crystal; system; theory; remark; ²H quadrupole coupling constant C_Q [MHz]; quadrupole asymmetry parameter η
non-crystalline InGaZnO₄; "H atom (neighbours Ga at 1.61 Å (which has 3 O), Zn at 2.02 Å (2 O); nearest O at 2.74 and 2.76 Å) at an O vacancy holding one H (charge -1; as H on metal; the missing O was bonded to 1 Ga and 2 Zn; nearest metals Ga at 1.7 Å, Zn at 1.9 Å, Zn at 2.1 Å, Ga at 3.2 Å and Ga at 3.6 Å)"; HSE06 on r²SCAN geometries; "such values missed their lab check, which had only other elements; a learned potential made the glass; it may ionize in a larger cell; metals trap two of the electrons, and in HSE06 such forms are almost never as stable as charge +1"; 0.062; 0.17